Task: estimate the DFT-r2SCAN result for the recoil ejection of HfBr from the surface of monoclinic HfO2(-111) with a hydroxylated surface of 2.3 μ1-OH and 2.3 bridging OH per nm², in which 3.1 OH per nm² were replaced by Br (HfBr with its bridging ligands kicked collectively along the outward normal, 5 Hf–O + 1 Hf–Br + 1 Br–Hf bonds to the surface, Hf depth 2.05 Å below the top atom, cell area 1.31 nm², 0 K) (remark: on a coarse k-mesh that may miss the band edges).
Answer: calculated band gap of the slab (before the kick) 4.08 eV